Calculated properties

Task: estimate the r2SCAN ΔSCF on r2SCAN+rVV10 geometries result for a surface O atom (bonded to H and 2 Hf, and to Hf of the adsorbate; donating an H bond to O; 0.5 Å below the adsorbate-free surface's top heavy atom) beside intact adsorbed HfCl4 on hydroxylated m-HfO2(001) at a bridging OH coverage of 7.6 nm⁻² (adsorbate coverage of 0.95 per nm²) (remark: its lab check passed, but had no case like this; partly dissociated, with a bond stretched by over 18%).
Answer: O 1s core-level binding energy (CLBE, from the surface's pre-adsorption vacuum level, aligned to one measured peak) 536.69 eV, ΔE_B(O 1s) relative to the substrate line 1.38 eV, initial-state O 1s chemical shift referenced to the substrate signal 0.63 eV and relaxation contribution to the O 1s chemical shift with respect to the substrate peak 0.75 eV

Task: estimate the HSE06 ΔSCF on r2SCAN+rVV10 geometries result for a surface O atom (bonded to Si, and to Cu of the adsorbate; 0.2 Å below the adsorbate-free surface's top heavy atom) beside the adsorbed product of the step O-H* + Cu(acac)2 → O-Cu(acac)* + Hacac on OH-terminated α-cristobalite SiO2(101) bearing 4.9 single Si–OH groups per square nanometer (adsorbate coverage of 0.61 per nm²) (remark: its lab check passed, but had no case like this; the product may have lower forms).
Answer: O 1s core-level binding energy (CLBE, from the surface's pre-adsorption vacuum level, aligned to one measured peak) 536.13 eV and ΔE_B(O 1s) relative to the substrate line -1.82 eV

Q: What does HSE06 ΔSCF on r2SCAN+rVV10 geometries give for a surface O atom (bonded to 3 La, and to Hf of the adsorbate; 0.3 Å below the adsorbate-free surface's top heavy atom) beside the adsorbed product of the step O-H* + O-Hf(C5H5)(NMe2)2* → (O)2Hf(C5H5)(NMe2)* + HNMe2 (earlier: HfCp(NMe2)3 binds at O-H and loses NMe2 as HNMe2) on (0001) face of hexagonal-phase La2O3 after hydroxylation, with OH at an areal density of 10.0 nm⁻² (adsorbate coverage of 0.83 per nm²) (remark: its lab check passed, but had no case like this; one of several forms of this termination; the surface is metastable, as it has a lower form; the product may have lower forms; a little less sure, as it converged slowly)?
A: The O 1s core-level binding energy (CLBE, from the surface's pre-adsorption vacuum level, aligned to one measured peak) is 533.01 eV.

Q: What does HSE06 ΔSCF on r2SCAN+rVV10 geometries give for an O atom (bonded to H and P; accepting an H bond from O, donating an H bond to O) of intact adsorbed BuPO3H2 on amorphous Al2O3 with 7.2 OH per nm² (coverage 0.45 per nm²) (remark: its lab check passed, but had no case like this; one small patch, and a learned potential made the glass; the surface is metastable, as it has a lower form)?
A: The O 1s core-level binding energy (CLBE, from the surface's pre-adsorption vacuum level, aligned to one measured peak) is 538.42 eV and the ΔE_B(O 1s) relative to the substrate line is 2.43 eV.

Q: What does PBEsol ΔSCF on r2SCAN+rVV10 geometries give for an O atom (in C2H5O; bonded to C, and to 3 Zn of the surface) of the adsorbed product of the step OH* + EtOH → OEt* + H2O on hydroxylated wurtzite ZnO(0001), with 5.6 bridging OH per nm² (coverage 0.92 per nm²) (remark: the slab has an unscreened polarization field; the slab's own field lowers the top's lines by roughly 0.2 eV against the substrate's; the product may have lower forms)?
A: The O 1s core-level binding energy (CLBE, from the surface's pre-adsorption vacuum level, aligned to one measured peak) is 534.40 eV and the ΔE_B(O 1s) relative to the substrate line is 0.88 eV.

Task: estimate the PBEsol ΔSCF on r2SCAN+rVV10 geometries result for a surface O atom (bonded to 3 Zr, and to Zr of the adsorbate; 0.4 Å below the adsorbate-free surface's top heavy atom) beside intact adsorbed Zr(NMe2)4 on bare m-ZrO2(-111) surface (adsorbate coverage of 0.75 per nm²) (remark: its lab check passed, but had no case like this; at best metastable, as a reacted form is lower).
Answer: O 1s core-level binding energy (CLBE, from the surface's pre-adsorption vacuum level, aligned to one measured peak) 535.12 eV and ΔE_B(O 1s) relative to the substrate line -0.22 eV

Q: What does HSE06 ΔSCF on r2SCAN+rVV10 geometries give for a surface O atom (bonded to 2 Ti, and to Si of the adsorbate; 0.9 Å below the adsorbate-free surface's top heavy atom) beside intact adsorbed SiH2Cl2 on hydroxylated anatase TiO2 (001) facet with 4.7 singly coordinated OH groups per nm² (adsorbate coverage of 0.78 per nm²) (remark: its lab check passed, but had no case like this; the real surface's full reconstruction is left out; partly dissociated, with a bond stretched by over 18%)?
A: The O 1s core-level binding energy (CLBE, from the surface's pre-adsorption vacuum level, aligned to one measured peak) is 536.93 eV and the ΔE_B(O 1s) relative to the substrate line is 1.17 eV.